Compound & System & Method & Remark & avg. NN bond length at the B atom [Å] & Deviation of the boron position from the ideal site [Å] & Mean undoped-host bond length at the substitution site [Å] \\
\hline
Si (Fd-3m) with B on 0.463% of the Si sites (2.3×10²⁰ cm⁻³) & periodic array of neutral dopants, at the undoped r2SCAN lattice, site symmetry -43m & r²SCAN & not checked against measurements & 2.085 & 0.00 & 2.357 \\
Ge (Fd-3m) with B on 1.85% of the Ge sites (8.1×10²⁰ cm⁻³) & periodic array of neutral dopants, at the undoped r2SCAN lattice, site symmetry -43m & r²SCAN & not checked against measurements & 2.178 & 0.00 & 2.458 \\